First-principles data

Fe32O35 (P1) / r2SCAN+U / density: 5.55 g/cm³ / energy above competing phases: 47 meV/atom
Y$_2$NiSnSe$_6$ (C2/m) / r2SCAN+rVV10 / density: 6.11 g/cm³ / energy above competing phases: 63 meV/atom / cohesive energy: 4.57 eV/atom